Computed values

ordered IrPTe0.25Se0.75 [R3, #146] by DFT-PBEsol => elastic stiffness c13 121.5 GPa, elastic stiffness c33 298.7 GPa, elastic stiffness c44 133.0 GPa, Hill-averaged Poisson ratio 0.247, polycrystalline P-wave velocity 5.718 km s⁻¹, shear sound speed (polycrystalline) 3.313 km s⁻¹
AgPdSn2 [P4/mmm, #123] by DFT-PBEsol => wavenumber of the lowest-lying optical phonon at the Brillouin zone centre (negative if imaginary) 33.39 cm-1
LaPt2Au [C2/m, #12] by DFT-PBEsol => lattice parameter a 6.061 Å, cell length b 6.058 Å, lattice constant c 4.112 Å, D_calc 15.97 g/cm3, ⟨d_NN⟩ 2.947 Å, average distance d_avg from Au to the 12 nearest atoms 2.990 Å
LaTeF [P4/nmm, #129] by SOGGA => hole effective mass (harmonic mean over directions) 0.364 m0
TiFe4Au [F-43m, #216] by DFT-PBEsol (remark: doubtful) => elastic stiffness c44 125.0 GPa, maximum zone-centre vibrational frequency of the computational cell 367.6 cm-1, maximum local spin moment 1.837 μ_B, Hill-averaged Poisson ratio 0.278, polycrystalline P-wave velocity 5.652 km s⁻¹, shear sound speed (polycrystalline) 3.133 km s⁻¹
ZrOsIrAl [F-43m, #216] by DFT-PBEsol => hole effective mass (harmonic mean over directions) 0.133 m0, polycrystalline shear modulus in the Voigt-Reuss-Hill approximation 120.1 GPa, aggregate Young's modulus Y (VRH) 308.3 GPa, elastic stiffness c11 393.4 GPa, elastic stiffness c12 159.7 GPa
Li2RaSiSe4 [I-42m, #121] by r2SCAN+SOC => hole effective mass (harmonic mean over directions) 0.825 m0
ordered Hg0.25Zn0.75Se0.25Te0.75 [Amm2, #38] by MS0 => CBM effective mass 0.07 m0
Al3AsSb2 [I-4m2] by HLE16 => calculated E_gap 1.33 eV
YCoSi [P4/nmm] by vdW-DF-cx => net magnetic moment μ 0.00 μB per atom
Mn3ZnO4 [P-43m] by PBEsol+SOC (remark: not the ground state) => density of electronic states g(E) within roughly 0.4 eV on either side of the Fermi level 0.206 states/eV per atom, maximum local spin moment 4.370 μ_B, largest orbital moment magnitude on any atom 0.002 μ_B
Al3NbO7 [Cmcm, #63] by SevenNet-l3i5 (machine-learned potential) => ΔE_f -2.58 eV/atom
BaInSnH [P3m1, #156] by DFT-r2SCAN => ΔE_f -0.59 eV/atom
SrCdF4 [I41/a, #88] by DFT-HSE06 => wavenumber of the lowest-lying optical phonon at the Brillouin zone centre (negative if imaginary) 48.89 cm-1
ordered Mg0.25Cd0.75Se0.25Te0.75 [Pm, #6] by LAK => CBM effective mass 0.14 m0
WTa2S5Te [P3m1, #156] by r2SCAN+rVV10 => average volume per atom 20.1 A^3/atom